fluorinated anatase TiO2(001), with 4.7 terminal F per nm², recoil ejection of Ti from the surface, kick along the outward normal to the Ti atom, which has 5 Ti-O bonds to the surface and lies 1.67 Å below the highest atom, 1.28 nm² cell at 0 K, one trajectory after a recoil of 15.93 eV, the departing fragment being the kicked atoms with any ligands that hung on them, less any that have broken away by r2SCAN molecular dynamics -> elevation gain of the departing fragment at 88.8 fs 3.51 Å, elevation gain of the departing fragment at 121.8 fs 4.06 Å, elevation gain of the departing fragment at 151.75 fs 4.52 Å
fluorinated α-Al2O3(0001), with 15.3 bridging F per nm², then modified (O replaced by 2 F: 0.7 per nm²), recoil ejection of AlF from the surface, kick along the outward normal to the group AlF as a whole, which has 3 Al-F bonds to the surface and whose Al lies 1.63 Å below the highest atom, 1.37 nm² cell at 0 K, one trajectory after a recoil of 17.78 eV, the departing fragment being the kicked atoms with any ligands that hung on them, less any that have broken away by r2SCAN molecular dynamics -> elevation gain of the departing fragment at 6.27 fs 0.53 Å, elevation gain of the departing fragment at 12.79 fs 1.03 Å, elevation gain of the departing fragment at 20.15 fs 1.50 Å, elevation gain of the departing fragment at 29.85 fs 2.00 Å, elevation gain of the departing fragment at 43.74 fs 2.55 Å, elevation gain of the departing fragment at 59.68 fs 3.06 Å
HF-modified monoclinic HfO$_{2}$($\bar{1}$11) (0.8 HF/nm², starting from the bare surface), recoil ejection of Hf from the surface, kick along the outward normal to the Hf atom, which has 6 Hf-O and 1 Hf-F bonds to the surface and lies 1.71 Å below the highest atom, 1.31 nm² cell at 0 K, one trajectory after a recoil of 25.3 eV, the departing fragment being the kicked atoms with any ligands that hung on them, less any that have broken away by r2SCAN molecular dynamics -> elevation gain of the departing fragment at 113.43 fs 3.51 Å, elevation gain of the departing fragment at 146.25 fs 4.02 Å, elevation gain of the departing fragment at 177.22 fs 4.51 Å, elevation gain of the departing fragment at 206.95 fs 5.02 Å, elevation gain of the departing fragment at 241.94 fs 5.50 Å